DFT results

With LAK on r2SCAN geometries, we obtain for an O atom (bonded to 1 In and 3 Zn; 3.94 Å from the defect) at an O vacancy holding one H (charge +1; as H on metal; the missing O was bonded to 1 Ga and 2 Zn; nearest metals Zn at 2.1 Å, Ga at 2.2 Å, Zn at 2.5 Å, Zn at 3.3 Å and Ga at 3.8 Å) in amorphous InGaZnO4 with a low mass density of 5.53 g cm⁻³ (remark: such values missed their lab check; a learned potential made the glass; includes a lasting rearrangement of the glass) an electric quadrupole coupling constant C_Q of the O-17 nucleus of 1.70 MHz.